{"compound": "Ni-for-Se substitution in a freestanding 1T-phase PtSe2 monolayer", "method": "DFT-HSE06", "remark": "such values missed their lab check", "transition level above valence band (+1/0) [eV]": 0.26, "transition level below conduction band (+1/0) [eV]": 1.71, "transition level relative to the vacuum level (+1/0) [eV]": -5.87, "transition level above valence band (0/-1) [eV]": 1.62, "transition level below conduction band (0/-1) [eV]": 0.36, "transition level relative to the vacuum level (0/-1) [eV]": -4.51}
{"compound": "TiN", "space_group": "Fm-3m", "system": "interstitial Al", "method": "DFT-r2SCAN", "remark": "not checked against measurements", "solution energy (against bulk Al) [eV]": 8.18}